{"compound": "low-cristobalite SiO2(101) carrying 4.9 single silanol (≡Si–OH) sites per nm²", "system": "etch step (*NH)SiF(CH3)2 + H2O(g) → *NH2 + SiF(CH3)2(OH)(g) (H2O breaking the last Si-N back bond), 1.63 nm² cell", "method": "r2SCAN+rVV10", "ZPE correction to the activation energy from the adsorbed state [eV]": -0.11, "zero-point energy correction to the TS energy with respect to the isolated reactants [eV]": 0.01, "ΔZPE for reactant adsorption [eV]": 0.12, "zero-point contribution to ΔE_rxn from separated reactants to separated products [eV]": 0.05}